Task: estimate the DFT (r2SCAN) result for Ga$_2$O$_3$Pd [No. 11].
Answer: heat of formation -1.68 eV/atom

Task: estimate the r2SCAN+rVV10 result for In$_2$O$_7$W [No. 33].
Answer: magnetization M 0.00 μB per atom